Computed values

We ran r²SCAN on orthorhombic ZnTiO3 (zinc metatitanate) (Pnma) (lattice fixed to that of CdTiO3) and found that its absorption edge at α = 10 μm⁻¹ is 2.876 eV, its reflectance R at λ = 589 nm is 21.87 %, its index of refraction n for 589 nm light is 2.757, its extinction coefficient k at 589 nm is 0.000, its index of refraction n for 193 nm light is 1.853 and its extinction coefficient k at 193 nm is 1.279.
We ran HSE06 on SrLaBiZrO6 (R3) and found that its absorption edge at α = 10 μm⁻¹ is 5.146 eV, its reflectance R at λ = 589 nm is 11.69 %, its index of refraction n for 589 nm light is 2.039, its extinction coefficient k at 589 nm is 0.000, its index of refraction n for 193 nm light is 2.714 and its extinction coefficient k at 193 nm is 0.628.
When monoclinic SrMgO4 (C2) ((100) biaxial strain, ε = +0.5%) is calculated with TASK, the absorption edge at α = 10 μm⁻¹ is 5.079 eV, the reflectance R at λ = 589 nm is 6.258 %, the index of refraction n for 589 nm light is 1.667, the extinction coefficient k at 589 nm is 0.000, the index of refraction n for 193 nm light is 1.646 and the extinction coefficient k at 193 nm is 0.121.
We ran r²SCAN on trigonal Mg5HgS4Se2 (P3m1) and found that its absorption edge at α = 10 μm⁻¹ is 3.587 eV, its reflectance R at λ = 589 nm is 14.85 %, its index of refraction n for 589 nm light is 2.243, its extinction coefficient k at 589 nm is 0.141, its index of refraction n for 193 nm light is 2.692 and its extinction coefficient k at 193 nm is 1.610.
We ran rev-vdW-DF2 on Sn3Cl2Br4 (P-3m1) and found that its absorption edge at α = 10 μm⁻¹ is 3.025 eV, its reflectance R at λ = 589 nm is 21.46 %, its index of refraction n for 589 nm light is 2.726, its extinction coefficient k at 589 nm is 0.018, its index of refraction n for 193 nm light is 0.776 and its extinction coefficient k at 193 nm is 1.875.
We ran r²SCAN on monoclinic Sn3GeTe4 (P2/c) (under uniaxial strain of -1.5% in the [001] direction) and found that its absorption edge at α = 10 μm⁻¹ is 0.773 eV, its reflectance R at λ = 589 nm is 72.33 %, its index of refraction n for 589 nm light is 3.235, its extinction coefficient k at 589 nm is 5.370, its index of refraction n for 193 nm light is 1.391 and its extinction coefficient k at 193 nm is 1.690.
When monoclinic Cd3SnSi2O8 (C2/m) is calculated with HSE06, the absorption edge at α = 10 μm⁻¹ is 3.019 eV, the reflectance R at λ = 589 nm is 10.92 %, the index of refraction n for 589 nm light is 1.987, the extinction coefficient k at 589 nm is 0.000, the index of refraction n for 193 nm light is 1.894 and the extinction coefficient k at 193 nm is 0.546.
When Cu2InGaS4 (I-42m) is calculated with r²SCAN, the absorption edge at α = 10 μm⁻¹ is 2.108 eV, the reflectance R at λ = 589 nm is 25.39 %, the index of refraction n for 589 nm light is 2.948, the extinction coefficient k at 589 nm is 0.466, the index of refraction n for 193 nm light is 2.304 and the extinction coefficient k at 193 nm is 1.686.
We ran HSE06 on rhombohedral PbSrAsBr (R3m) and found that its absorption edge at α = 10 μm⁻¹ is 2.499 eV, its reflectance R at λ = 589 nm is 27.23 %, its index of refraction n for 589 nm light is 3.179, its extinction coefficient k at 589 nm is 0.106, its index of refraction n for 193 nm light is 1.078 and its extinction coefficient k at 193 nm is 2.012.
We ran HSE06 on MgHgGe2P4 (I-4) (+2.4% uniaxial strain along [001], other dimensions held) and found that its absorption edge at α = 10 μm⁻¹ is 2.572 eV, its reflectance R at λ = 589 nm is 31.49 %, its index of refraction n for 589 nm light is 3.544, its extinction coefficient k at 589 nm is 0.204, its index of refraction n for 193 nm light is 1.901 and its extinction coefficient k at 193 nm is 2.491.
When monoclinic Cu2B2S3Se (Pc) is calculated with r²SCAN, the absorption edge at α = 10 μm⁻¹ is 3.051 eV, the reflectance R at λ = 589 nm is 26.77 %, the index of refraction n for 589 nm light is 3.144, the extinction coefficient k at 589 nm is 0.002, the index of refraction n for 193 nm light is 2.600 and the extinction coefficient k at 193 nm is 1.159.
When monoclinic Na2ScBiSe2S2 (P2/m) ((001) biaxial strain, ε = +1%) is calculated with PBEsol, the absorption edge at α = 10 μm⁻¹ is 2.267 eV, the reflectance R at λ = 589 nm is 35.27 %, the index of refraction n for 589 nm light is 3.918, the extinction coefficient k at 589 nm is 0.157, the index of refraction n for 193 nm light is 1.117 and the extinction coefficient k at 193 nm is 1.383.